Simulation summary

crystal  space group  method  electron band mass [m0]
Cs2PbF2Cl4  No. 139  PBEsol+D3  0.56